Simulation summary

When MoI4* dissociation to MoI3* + I* on H/Mo(110) with 10.7 H atoms/nm² (1.12 nm² surface supercell) is calculated with harmonic transition-state theory on RPBE//rev-vdW-DF2 (remark: the barrier may be too high, as the path starts above the reactants' lowest state; any barrier to entering the layer is left out; may be too fast, as any rise to the separated fragments isn't counted), the log10 of the reaction probability per collision from the gas (300 °C, if the layer doesn't block it) is 0.0. We ran harmonic transition-state theory on optB88-vdW//rev-vdW-DF2 on the reaction N2H4* → NH2NH* + H* on Ru(10-15) precovered with 0.6 p-cymene per nm² (1.69 nm² cell, cymene: p-cymene) (remark: the same calculation in rev-vdW-DF2 missed its lab check on clean surfaces' barriers; the search may have missed a lower arrangement of the layer; any barrier to entering the layer is left out) and found that its log10 of the reaction probability per collision from the gas (300 °C, if the layer doesn't block it) is 0.0.